{"formula": "Au2 Li1 Mg1 Sn2", "sg": "P4̄m2", "xc": "GGA-PBEsol", "formation energy [eV/atom]": -0.4}
{"formula": "hexagonal Dy₂O₃", "xc": "r²SCAN", "formation energy [eV/atom]": -3.9, "expt.": "Dy2O3 (C-type (bcc), Ia-3): formation enthalpy -1865 kJ/mol (298.15 K)"}